Computed values

When the gas-phase dissociative ionization e⁻ + InMeCl2 → InCl2 + CH3⁺ + 2 e⁻ is calculated with B2GP-PLYP-D3(BJ)//ωB97X-D3(BJ) (remark: not checked against measurements), the 0 K thermochemical threshold energy is 12.38 eV.